According to LAK on r2SCAN geometries, an O atom (bonded to 1 Ga and 2 Zn; 3.96 Å from the defect) at an O vacancy holding one H (charge +1; as H on metal; the missing O was bonded to 2 Ga and 1 Zn; nearest metals Zn at 2.0 Å, Ga at 2.5 Å, Ga at 3.3 Å, In at 3.6 Å and In at 3.7 Å) in amorphous InGaZnO4 of low density (4.75 g/cm³) (remark: such values missed their lab check; a learned potential made the glass; includes a lasting rearrangement of the glass) has a ¹⁷O QCC (C_Q) of 4.51 MHz.